Simulation summary

PtAu (No. 129), V_Au (q = 0) defect, periodic cell with 36 atoms
functional: r2SCAN
density of states within about 0.4 eV of the Fermi level: 0.845 states/eV per atom

BaSrCa2Pt (No. 123), Ca_Ba (q = 0) defect, periodic cell with 30 atoms
functional: r2SCAN
density of states within about 0.4 eV of the Fermi level: 0.735 states/eV per atom